Within HSE12, SrBiAsS₆ (space group P312, no. 149) is found to have a calculated energy gap of 1.02 eV.
K2MnHgCl6 (space group P-1) was studied in PBEsol (remark: not the ground state), where its total magnetic moment per atom equals 0.50 Bohr magnetons per atom.
Within PBEsol, a P substitutional on As (site 2 of 3) in Ca₂TiNi₃As₄ (space group C222, no. 21) (1 in 12) is found to have an a-axis lattice constant of 5.761 Å, a lattice constant b of 5.777 Å, a lattice parameter c of 9.946 Å, a mean distance between the dopant and its 4 nearest neighbours of 2.256 Å and a relative variation of the volume per atom of -0.829 %.
Ga₄N₂PAs (space group Cm, no. 8) was studied in PBEsol, where its ΔHf equals -0.16 eV atom⁻¹.
Within PBEsol, the neutral N vacancy in TiVN (space group P3m1, no. 156) (27-atom cell, from the pure elements) is found to have an E_f of 4.30 eV.
Within HSE06, ordered In₂S₁.₅Se₁.₅ (space group Cm, no. 8) is found to have an a-axis lattice constant of 13.45 Å, a lattice constant b of 4.082 Å and a lattice parameter c of 11.63 Å.
Within PBEsol+DMFT, an Y substitutional on Ti in L21 TiCo₂Al (1 in 8) is found to have a max. long-lived d moment (PM state) of 0.341 Bohr magnetons and a largest unscreened (instantaneous) d-shell local moment of 1.584 Bohr magnetons.
A Cu substitutional on Pt in PtPd₆Au (space group P4/mmm, no. 123) (1 in 4) was studied in r²SCAN+rVV10, where its energy of substitution equals -0.19 eV.
Within HSE06, the (0 0 1) surface of americium diiodide (space group P2₁/c, no. 14) (7.6 Å film) is found to have a calculated energy gap of 1.67 eV.
Within HSE06+SOC, the neutral Rb vacancy (6-fold site) in Rb₄MnBr₆ (space group R3̄c, no. 167) (44-atom cell) is found to have a calculated widest gap in the density of states around EF of 4.181 eV, a calculated energy separation between the highest filled and lowest empty states of 0.098 eV, a M_tot per cell of 19.03 Bohr magnetons, a maximum local spin moment of 4.567 Bohr magnetons and a maximum absolute m_orb over all atomic sites of 0.010 Bohr magnetons.
Within MACE-MPA-0 (machine-learned potential), a Nb substitutional on Si (site 1 of 2) in two-layer pseudowollastonite (monocalcium silicate) (space group C2/c, no. 15) (1 in 6) is found to have an energy of substitution of 2.55 eV.
The (1 0 0) surface of SrAgGe₃ (space group I4mm, no. 107) (9.1 Å film) was studied in r²SCAN+D3(BJ), where its calculated energy gap equals 0.00 eV.
A film with its surfaces parallel to the (010) planes of iron(II) diphosphate (about 12 Å thick, with Sn for the outermost Fe) was studied in PBEsol, where its E_vac − E_CBM equals 3.79 eV.
Within r2SCAN, the neutral Mn vacancy in a sheet of Mg₂MnI₆ (36-atom cell) is found to have a M_tot per cell of 13 Bohr magnetons and a maximum local spin moment of 4.486 Bohr magnetons.
Within r²SCAN+rVV10, the (1 0 0) surface of LaRuNiGa₂ (space group P4/nmm, no. 129) (8.7 Å film) is found to have a work function of 3.92 eV.
The (112̄0) surface of MgBeZnTe₃ (space group P3m1, no. 156) (4.2 Å film) was studied in r²SCAN+D3(BJ) (remark: doubtful: it includes the strain energy of another functional's geometry), where its surface energy σ equals 0.36 J/m².
A neutral S antisite on the Mo site (next to 4 S and 2 Se) in MoVS₂Se₂ (space group Pm, no. 6) (24-atom cell, from the pure elements) was studied in PET-OMat-S (machine-learned potential) (remark: doubtful: it includes the strain energy of another functional's geometry), where its E_f equals 5.52 eV.
A neutral Pt antisite on the S site in a sheet of platinum disulphide (36-atom cell) was studied in mBEEF (remark: doubtful), where its E_vac − E_VBM equals 6.58 eV.
Within HISS, Au substituting for Ni in PdNiGe (space group P4/nmm) (1 in 8) is found to have a density of electronic states g(E) within roughly 0.4 eV on either side of the Fermi level of 0.219 states/eV per atom.
A neutral Sn interstitial in Fe3Sn4 (space group C2/m) (28-atom cell) was studied in HSE06, where its density of electronic states g(E) within roughly 0.4 eV on either side of the Fermi level equals 0.265 states/eV per atom, its spin polarization near EF equals -7.25 %, its M_tot per cell equals 0.439 Bohr magnetons and its maximum local spin moment equals 2.767 Bohr magnetons.
Within PBEsol, a neutral Mn vacancy in Ca3MnNiO6 (space group R-3c) (44-atom cell) (remark: not the ground state; doubtful: the moment doesn't fit the electron count, so bands are partly filled on this k-mesh) is found to have a M_tot per cell of 17.2 Bohr magnetons and a maximum local spin moment of 2.302 Bohr magnetons.
The (1 0 1) surface of Ca₅Zn₄Ga (space group P4/mmm, no. 123) (14.2 Å film) was studied in vdW-DF, where its work function equals 2.20 eV.
V₂Mn₃Ru₃ (space group R3m, no. 160) was studied in r2SCAN (remark: doubtful), where its a-axis lattice constant equals 4.241 Å and its lattice parameter c equals 20.77 Å.
A neutral Zn antisite on the Ta site in TaMn₄Zn (space group F4̄3m, no. 216) (24-atom cell, from the pure elements) was studied in r2SCAN (remark: doubtful), where its E_f equals 1.77 eV.